Calculated properties

| formula | symmetry | theory | result |
|---|---|---|---|
| BaMg₆Zn₆ | Immm | r2SCAN | absorption cross section per particle volume (C_abs/V) for a small sphere immersed in water, 400 to 700 nm 9.5 μm²/μm³; absorption cross section per particle volume (C_abs/V) for a small sphere immersed in water, 700 to 1350 nm 2.4 μm²/μm³ |
| NiSe3O9 | Cc | r2SCAN+U | rigidity modulus 18.0 GPa; E-modulus 46.4 GPa; lateral contraction ratio ν 0.29; crystal density 3.91 g/cm3; modulus of hydrostatic compression 36.3 GPa; universal anisotropy index (5G_V/GR + KV/KR − 6) 0.96 |
| Cs3LaPm2Te6 | C2/m | r2SCAN+rVV10 | conduction-band density-of-states effective mass 1.3 m₀; CB effective density of states at 300 K 3.5e+19 cm⁻³; E_CB2 − E_CB1 0.25 eV; hole effective mass 0.65 m₀; m*_DOS,h 1.2 m₀; effective valence band density of states (300 K) 3.4e+19 cm⁻³ |
| P4S10 | P-1 | r2SCAN+rVV10 | volume per atom 25.0 Å³ per atom |
| Pd₂Zn₅ | P4/mbm | r2SCAN | worst-axis ρ0λ 13.8 ×10⁻¹⁶ Ω m² |
| Ba₄O₁₂Ru₃Sm | Cm | r2SCAN | effective electron mass in the b direction 1.4 m₀ |
| Ga₇Zr₃ | C2/m | r2SCAN | single-crystal elastic constant C44 80.2 GPa; single-crystal elastic constant C55 65.8 GPa; single-crystal elastic constant C66 62.5 GPa; single-crystal elastic constant C15 5.3 GPa; single-crystal elastic constant C25 2.3 GPa; single-crystal elastic constant C35 -10.2 GPa |
| Sr2Pd3Sb2As | Immm | r2SCAN | bare Drude plasma energy 3.52 eV; minimum unscreened ħω_p over polarizations 3.17 eV; lowest bulk plasmon energy 12.84 eV; fraction of incident sunlight absorbed by an opaque specimen 54 %; light transmittance τv of a 10 nm layer 40 %; spectral width of the hyperbolic regime 0.00 eV |
| GdNpO4 | P4/mmm | r2SCAN+U | enthalpy of formation -3.54 eV atom⁻¹ |
| CaNbO₈P₂ | C2/m | r2SCAN shifted to the HSE06 gap | refractive index in the long-wavelength limit 1.76; high-frequency dielectric constant 3.11; index of refraction n for 589 nm light 1.80; Δn(λ → ∞) 0.057; birefringence (λ = 589 nm) 0.078; photon energy hν at the 1 per micron onset of direct absorption 2.49 eV |
| CuScTi | P4/nmm | r2SCAN | L* value 81; a* value -2; CIELAB b* 12; metric chroma C*ab 13 |
| C₂TcU | Pnma | r2SCAN | ⟨q_Bader⟩(U) 1.90 e; ⟨q_Bader⟩(Tc) 0.90 e; ⟨q_Bader⟩(C) -1.40 e |